Calculated properties

* Cd2SeTe in P3m1: PET-OMAD-S (machine-learned potential) G_VRH 13.34 GPa, isotropic Young's modulus in the Voigt–Reuss–Hill (VRH) scheme 36.39 GPa, total energy with respect to the P-4m2 structure 4.95 meV atom⁻¹